Si₀.₅Ge₀.₅(100)-(2×1) with its dimer atoms each bearing one H, etch step (*Si)2(*SiH)GeH + H2O(g) → (*Si)(*SiH)GeH(OH) + *SiH (H2O breaking the Ge-Si back bond), at a site where one Ge atom starts bonded to H at 1.54, Si at 2.40, Si at 2.41, Si at 2.44 Å, 1.22 nm² cell; transition-state theory on r²SCAN+rVV10 (remark: this method missed its lab check on barriers; one random arrangement of the alloy); common logarithm of the reaction frequency per free site in s⁻¹ at 25 °C, gas supplied at 1 Torr: -23.9; common logarithm of the reaction frequency per free site in s⁻¹ at 250 °C, gas supplied at 1 Torr: -12.6; common logarithm of the reaction frequency per free site in s⁻¹ at 600 °C, gas supplied at 1 Torr: -6.5; log10 of the surface reaction rate constant in s⁻¹ at 25 °C, from the adsorbed state: -18.0; log10 of the surface reaction rate constant in s⁻¹ at 250 °C, from the adsorbed state: -5.5
yttrium–thallium neutral-atom pair in isolation, lowest electronic state found, spin-unrestricted; scalar-relativistic r²SCAN; spin-squared expectation value ⟨S²⟩ at 0.8 Å: 0.00; spin-squared expectation value ⟨S²⟩ at 0.9 Å: 0.00; spin-squared expectation value ⟨S²⟩ at 1 Å: 0.00; spin-squared expectation value ⟨S²⟩ at 1.1 Å: 0.00; spin-squared expectation value ⟨S²⟩ at 1.2 Å: 2.01; spin-squared expectation value ⟨S²⟩ at 1.3 Å: 2.01
beta-gallium oxide [C2/m], V_Ga-V_O, charge 0, spin 1/2, on the Ga site with 4 O at a mean 1.84 Å and the O site with 3 Ga at a mean 1.91 Å, about Cs symmetry, nucleus: O with 4 Ga at 1.89 to 2.14 Å, 2.71 Å from the atom with the most spin, mean of 2 alike; r²SCAN on HSE06 geometries; ¹⁷O quadrupolar coupling constant CQ: -2.03 MHz; net spin within the atom's Voronoi cell: 0.027 electrons
NbSiAs [P4/nmm], r2SCAN structure; PBEsol; ρλ along the a axis at constant λ: 44.1 ×10⁻¹⁶ Ω m²; product of bulk resistivity and electron mean free path for current along c, with constant mean free path: 57.7 ×10⁻¹⁶ Ω m²; resistivity times electron mean free path (same λ for all states, from the directional mean of the conductivity): 47.9 ×10⁻¹⁶ Ω m²
cubic zinc-blende Ga₀.₇₅Sc₀.₂₅N with 8.33% of the cations substituted by Al, stress-free, one quasi-random Ga32Sc12Al4N48 cell; r²SCAN+rVV10; effective coordination number of nitrogen: 3.9; mean bond length around N: 1.974 Å
gas-phase ion-pair formation e⁻ + SiMe3(OMe) → SiMe3⁺ + OCH3⁻ + e⁻; r²SCAN-D4//ωB97X-D3(BJ) (remark: not checked against measurements); thermodynamic energy threshold E_thr at 0 K: 9.61 eV
reaction Ru(Me-amd)2(CO)2* → Ru(CH3NC(CH3)NCH2)(Me-amd)(CO)2* + H* on Ru(10-11), Me-amd: N,N'-dimethylacetamidinate; rev-vdW-DF2 (remark: this method missed its lab check); transition-state energy relative to the adsorbed reactant: 0.35 eV; transition-state energy relative to the gas-phase reactant: -5.02 eV
delafossite platinum cobaltate, r2SCAN structure; PBEsol; specific Sharvin conductance, (0001) plane: 0.0129 ×10¹⁵ S/m²; specific Sharvin conductance, (101̄0) plane: 0.443 ×10¹⁵ S/m²; specific Sharvin conductance, (112̄0) plane: 0.476 ×10¹⁵ S/m²; specific Sharvin conductance, (101̄1) plane: 0.439 ×10¹⁵ S/m²
reaction CoH(PF3)4(g) + SiH3N(CH3)2(g) → CoSi(s) + 4 PF3(g) + CH3NCH2(g) + 5/2 H2(g); ωB97M(2) with measured sublimation enthalpies and rev-vdW-DF2's formation energy of the solid (remark: the same calculation in ωB97M-V missed its lab check); 298 K reaction enthalpy: 4.10 eV
gaseous Co(SiH3)(CO)⁻, doublet, anion of: carbonyl(silyl)cobalt; ωB97X-D3(BJ); zero-point energy EZP: 0.837 eV; min. harmonic vib. freq.: 56 cm-1; highest harmonic vibrational frequency: 2060 cm-1
polar orthorhombic zirconia, Alᵢ defect, with the pure elements as reservoirs; HSE06 (remark: a lower state may be missing; not checked against measurements); formation energy (EF = Eg/2): -1.11 eV; stable charge state q at midgap EF: 3 e; ΔEf(q = +3) with the Fermi energy at the VBM: -9.40 eV; ΔEf(q = +1) with the Fermi energy at the VBM: -0.24 eV; ΔEf(q = 0) with the Fermi energy at the VBM: 4.48 eV; ΔEf(q = -1) with the Fermi energy at the VBM: 9.26 eV
gas-phase reaction MoOF4 + Si(NH2)4 → Mo(NHSi(NH2)3)(OH)F4, second reactant: a molecular model of an amino group; surface modeled: silicon nitride; r²SCAN-D4//ωB97X-D3(BJ) (ωB97X-V for some structures) (remark: not checked against measurements; a species has a lower, rearranged form); enthalpy change of the reaction at 298 K: 13.1 kJ/mol
rhombohedral germanium telluride, Se_Te defect, with the pure elements as reservoirs; HSE06 (remark: not checked against measurements); formation energy (EF = Eg/2): -0.19 eV; stable charge state q at midgap EF: 0.00 e; ΔEf(q = 0) with the Fermi energy at the VBM: -0.19 eV
wurtzite AlN with Mg on 25% of the cation sites and Ta on 12.5% of the cation sites, (0001) film at +1% biaxial strain, one quasi-random Al30Mg12Ta6N48 cell; LDA (remark: not checked against measurements); c-axis longitudinal speed of sound under open-circuit conditions: 7.51 km s⁻¹
adsorbate-free W(110), O atom (bonded to C, and to 2 W of the surface) of intact adsorbed EtCOOH, coverage 0.88 per nm²; RPBE ΔSCF on r²SCAN+rVV10 geometries (remark: its lab check passed, but had no case like this); O 1s core-level binding energy relative to EF (calibrated against one experimental peak): 531.60 eV
InGaZnO₄ in a low-density amorphous state at 4.75 g/cm³, O atom (bonded to 1 Ga and 2 Zn at 1.83 to 1.99 Å), defect-free, quenched sample 8; r²SCAN (remark: such values missed their lab check; a learned potential made the glass; the sign means little, as η is near 1); ¹⁷O NMR quadrupolar coupling parameter C_Q: 5.00 MHz; EFG asymmetry parameter η: 0.96
gaseous PbI4; PBE0-D3(BJ); Pb-I bond distance, center to ligand: 2.745 Å; IAO partial charge of the central Pb atom: 0.56 e; q_Bader(Pb), central atom: 1.03 e
reaction CHCHCC(a) → CCHCC(a) + H(a) on PtSi(011), Si termination, b < a < c axis convention; harmonic transition-state theory on rev-vdW-DF2 (remark: this method missed its lab check on barriers); log₁₀ of the forward rate constant kf (s⁻¹) at 200 °C: -4.8; log₁₀ of the forward rate constant kf (s⁻¹) at 300 °C: -1.7; log₁₀ of the forward rate constant kf (s⁻¹) at 400 °C: 0.5; log10 of the reverse rate constant in s⁻¹ at 300 °C, per site at unit coverages: 4.2
SrIr₂B₂ [Fddd], r2SCAN structure, axes a < b < c; r²SCAN; specific Sharvin conductance, (001) plane: 0.119 ×10¹⁵ S/m²; specific Sharvin conductance, (100) plane: 0.168 ×10¹⁵ S/m²; specific Sharvin conductance, (010) plane: 0.226 ×10¹⁵ S/m²; specific Sharvin conductance, (110) plane: 0.188 ×10¹⁵ S/m²; specific Sharvin conductance, (101) plane: 0.172 ×10¹⁵ S/m²; specific Sharvin conductance, (011) plane: 0.196 ×10¹⁵ S/m²
reactant complex of the gas-phase oxidative addition CoCp(CO) + SiH2Cl2 → Co(SiH2Cl)CpCl(CO), triplet; PW6B95-D3(BJ)//ωB97X-D3(BJ) (ωB97X-V for some structures) (remark: not checked against measurements); enthalpy at 298 K with respect to the infinitely separated reactants: -15.4 kJ/mol
gaseous diethylzinc (ZnEt2), C atom (bonded to 3 H and C; one of 2 alike), isolated molecule; r²SCAN+rVV10; interatomic distance between bonded C and H atoms: 1.09 Å; internuclear distance of the carbon-carbon bond: 1.53 Å
amorphous Al₂O₃ with 7.2 OH/nm², reaction O-H* + MoO2Cl2 → O-MoO2Cl* + HCl at a full inhibitor layer of benzenethiol (bound by PhSH + OH* → C6H5S* + H2O; 2.7 per nm²), less one molecule per cell,, 1.11 nm² cell, gas at 10 Pa; transition-state theory on optB88-vdW//r²SCAN+rVV10 (remark: not checked against measurements; one patch of a glass that a learned potential made; the slab has a lower form; with estimated vibrations); log10 of the net rate per site in s⁻¹ at 250 °C, for this reaction in the absence of competing ones: -1.4; log10 of the net rate per site in s⁻¹ at 400 °C, for this reaction in the absence of competing ones: -1.1; log10 of the net rate per site in s⁻¹ at 550 °C, for this reaction in the absence of competing ones: -0.9
silanol-terminated SiO₂(101) in the α-cristobalite structure, αOH = 4.9 OH/nm² (single silanols only), reaction O-SiMe2(NMe2)* + iPrOH → O-SiMe2(OiPr)* + HNMe2 (co-reactant's ligand exchange; following O-H* + SiMe2(NMe2)2 → O-SiMe2(NMe2)* + HNMe2; the grafted Si is bonded to one O of the surface), 1.63 nm² cell; rev-vdW-DF2//r²SCAN+rVV10 (remark: r2SCAN+rVV10 missed its lab check on barriers; a higher saddle may lie on the way); activation energy from the adsorbed state: 1.34 eV; transition state energy with respect to the isolated reactants: 0.47 eV; reverse barrier from the adsorbed products: 1.17 eV
the gas-phase ion-pair formation e⁻ + LaMe2(OH) → LaMe(OH)⁺ + CH3⁻ + e⁻; r²SCAN-D4//ωB97X-D3(BJ) (remark: not checked against measurements); thermodynamic energy threshold E_thr at 0 K: 7.62 eV
the aqueous equilibrium [NbO(OH)3(H2O)2] + HF ⇌ [NbOF(OH)2(H2O)2] + H2O; r²SCAN-D4/SMD//B3LYP-D4 with no outer waters (remark: not checked against measurements, and ωB97M-V/SMD's mean absolute error on binding constants is 8.1 log units); log K at 25 °C: 10.1
CHNH* → CH* + NH* on Ni/Si-terminated NiSi(111); rev-vdW-DF2 (remark: not checked against measurements); ΔrE for separately adsorbed species: -0.38 eV
reaction Ru(Cp)* → Ru* + (Cp)* on Al-terminated RuAl(100); r²SCAN+rVV10//rev-vdW-DF2 (remark: the same calculation in rev-vdW-DF2 missed its lab check; no saddle, and the path may rise further; the top lies below the separated reactants or products); peak energy of the proposed reaction pathway with respect to the adsorbed reactant: 1.60 eV
wurtzite-type AlN with indium substituted on 8.33% of the cation sites, stress-free, one quasi-random Al44In4N48 cell, uniform polarization reversal through the layered hexagonal structure; r²SCAN+rVV10; mean anion displacement relative to the cations: 1.197 Å; average dynamical charge per anion along the switching path: -2.97 e
oxidative attack of HO₂⁻ on the Si–Si bond of the Si(SiH₃)₂F–SiH₃ cluster model of Si in water, 3 further explicit waters, etchant at 1 mol/L, multistep oxidation; r²SCAN-D4/SMD//B3LYP-D4 (remark: this method missed its lab check; the change with temperature is unreliable; rough, as its top isn't a saddle); log10(k_Eyring/s⁻¹) per bond at 80 °C with 1 mol/L etchant: 7.9
Al_Co substitutional defect at the Σ5 (310)[001] symmetric tilt GB in CoSi₂ (fluorite), one solute atom per 0.89 nm²; PBEsol (remark: not checked against measurements); min E_seg vs. substitutional solute in bulk CoSi₂ (E_seg < 0: segregation favored): -2.19 eV
β-silicon nitride, Pb_Si defect, net spin 1 μB at charge -1 and 0 μB at charge -2; DD-r²SCAN (remark: one charge is never the lowest (negative U); it has rearranged away from the named sites); offset ΔQ of the potential energy curve minima for charge states -1 and -2: 26.31 amu^½ Å; maximum displacement of any atom between the q = -1 and q = -2 geometries: 1.76 Å
the reaction SiHCl2* → SiHCl* + Cl* on Si-terminated ZrSi2(021) (axes c < a < b); RPBE//rev-vdW-DF2; transition-state energy relative to the adsorbed reactant: 0.53 eV